Computed values

1. MgAl₂GeO₆ in #15: r²SCAN (remark: doubtful: it includes the strain energy of another functional's geometry) enthalpy of formation -2.8 eV atom⁻¹
2. Ca₂PbBr₆, neutral Br-site vacancy (next to 1 Ca and 2 Pb) in a sheet, 27-atom supercell: HSEsol (remark: doubtful) CBM depth below vacuum 4.3 eV
3. Hf₅Ru₄Ni (110) surface in #123, thickness t = 9.0 Å: HISS vacuum work function 4.3 eV
4. La4Br5Cl in C2/m, (010) surface, 8.0 Å film: r²SCAN mean density of states in a window of roughly ±0.2 eV centred on E_F 0.795 states/eV per atom
5. ZrAuIn (112̄0) surface in #186, thickness t = 4.6 Å: r2SCAN+SOC (remark: doubtful: it includes the strain energy of another functional's geometry) surface energy γ 1.3 J m-2
6. HfNbN₂ in #57: BEEF-vdW mean density of states in a window of roughly ±0.4 eV centred on E_F 0.312 states/eV per atom
7. Sc₂Pd₃PtZn₃ in #8: PET-OMat-S (machine-learned potential) transverse elastic wave velocity in the polycrystal 2.054 km s⁻¹, θ_D from elastic constants 273.1 K
8. Zr₅BSn₃ in #193, Bi substituting for Sn, 1 in every 12 substituted: DFT-LDA (remark: doubtful: it includes the strain energy of another functional's geometry) substitution energy 0.2 eV
9. FeRh₄ZnPb₂ in #123: optB88-vdW net magnetic moment μ 0.5 Bohr magnetons per atom
10. Te (tellurium) in #221, (311) surface, thickness t = 9.5 Å: WC vacuum work function 4.8 eV; vs lab value: Te (P3121): work function 4.73 eV (approximate, photoelectric threshold)
11. SnGe4SSe4 in Cm: GGA-PBEsol lattice parameter along the a axis 6.823 Å, b 3.939 Å, c lattice constant 16.73 Å
12. InGaTe₂ (101) surface in #140, thickness t = 7.8 Å: r²SCAN E_vac − E_VBM 4.4 eV
13. PbSn₂S₂Se (110) surface in #36, thickness t = 17.0 Å: HISS (remark: doubtful: the cells may differ in a second way, such as a distortion that only some of them made, so their differences needn't come from the stated change) E_vac − E_VBM 5.1 eV
14. Ba₄As in #87, neutral interstitial Ba, 25-atom supercell: HSEsol mean density of states in a window of roughly ±0.4 eV centred on E_F 0.834 states/eV per atom
15. Y2CuGa in P4/mmm, (110) surface, 7.3 Å film: mBEEF (remark: doubtful: it includes the strain energy of another functional's geometry) surface energy γ 1.1 J m-2
16. Cu₃Zn (101̄0) surface in #194, thickness t = 8.8 Å: GGA-PBEsol mean density of states in a window of roughly ±0.2 eV centred on E_F 0.325 states/eV per atom
17. diamond cubic elemental silicon in #227, substitutional Cd impurity, 1 in every 54 substituted: MACE-MPA-0 (machine-learned potential) substitution energy 1.5 eV
18. In₂AlAsSb₂ (100) surface in #119, thickness t = 4.4 Å: PBEsol+D3(BJ) CBM depth below vacuum 3.7 eV
19. RaO, (11-20) film, about 12 Å thick, with Sr for the outermost Ra: HSEsol+SOC E_vac − E_VBM 3.1 eV
20. IrAl₃ in #136, Pt substituting for Ir, 1 in every 8 substituted: r2SCAN+rVV10 substitution energy 0.5 eV
21. Sc₄Ir₂In in #166, neutral In-site vacancy, 49-atom simulation cell, with respect to the elemental phases: HSE (remark: doubtful: it includes the strain energy of another functional's geometry) defect formation enthalpy ΔH_f 1.9 eV
22. Sr₂CuP₂O₈ in #12: PBEsol+DMFT (remark: not the ground state) calculated bandgap 3.9 eV
23. CuTiGe (112̄0) surface in #186, thickness t = 8.1 Å: r²SCAN surface energy γ 1.7 J m-2
24. Sr₂CaRuO₆ in #14: PBEsol+DMFT long-time d-shell moment in the paramagnet (maximum over sites) 1.395 Bohr magnetons, maximum instantaneous local moment of a d shell 2.083 Bohr magnetons
25. SrZnC₂O₆ in #148, P substituting for O, 1 in every 24 substituted: HSE calculated largest gap near E_F 2.461 eV, calculated HOMO-LUMO energy gap ΔE_HL 2.461 eV, net spin magnetisation per cell 1 Bohr magnetons, largest local spin magnetic moment μ_spin 0.259 Bohr magnetons
26. Rb2K2Ag2AsP in Pm: r²SCAN E_mix (ref. RbKAgP and RbKAgAs, both P21/m) 0.589 meV atom⁻¹
27. HfZrNb₂N₄ in #2: r²SCAN lattice parameter along the a axis 3.178 Å, b 5.492 Å, c lattice constant 5.494 Å
28. KCdN₃O₆ in #146, neutral interstitial O, 33-atom simulation cell, with respect to the elemental phases: MACE-MPA-0 (machine-learned potential) defect formation enthalpy ΔH_f -0.6 eV
29. Ti2FeRh5B2 in P4/mbm, neutral Rh vacancy (4-fold site), 40-atom cell: mBEEF mean density of states in a window of roughly ±0.4 eV centred on E_F 0.584 states/eV per atom, largest local spin magnetic moment μ_spin 3.344 Bohr magnetons
30. MoPd₇ (100) surface in #139, thickness t = 9.7 Å: GGA-PBEsol vacuum work function 5.0 eV
31. La₃Pt₂Si₄ in #12, neutral La-site vacancy (site 2 of 2), 27-atom supercell: r²SCAN average outward relaxation of the first-neighbor shell around the defect 0.028 Å, largest displacement magnitude among host-lattice atoms 0.118 Å
32. Ga₇PAs₄Sb₂ in #5: GGA-PBEsol calculated HOMO-LUMO energy gap ΔE_HL 0.102 eV